## H_i point defect near the interface of a-La₂O₃ on a-SiO₂, 4.0 Å into the amorphous La2O3 from interface 1, bonded to 1 O at charge +2, bonded to 2 La at charge -1
HSE06 hybrid DFT results
remark: one site in one model; a metastable level; the H stays a proton, with its electrons on the stack's own atoms; a charge may be bound only by the small cell; its depth differs with its charge; this method missed its lab check; includes rebonding
vertical charge transition level above the VBM of amorphous La₂O₃ (charge -1 → 0): -0.05 eV
E_rel (q: -1 → 0, after the vertical transition): 2.39 eV
ΔQ (0/-1): 7.9 amu^½ Å